DFT results

r2SCAN meta-GGA gives Y2Zn15Ga2 [R-3m] a 11 component of the elastic stiffness tensor in Voigt notation of 166 GPa, a 12 component of the elastic stiffness tensor in Voigt notation of 52.0 GPa, a 13 component of the elastic stiffness tensor in Voigt notation of 51.8 GPa, a 33 component of the elastic stiffness tensor in Voigt notation of 196 GPa, a 44 component of the elastic stiffness tensor in Voigt notation of 67.2 GPa and a 14 component of the elastic stiffness tensor in Voigt notation of 0.8 GPa.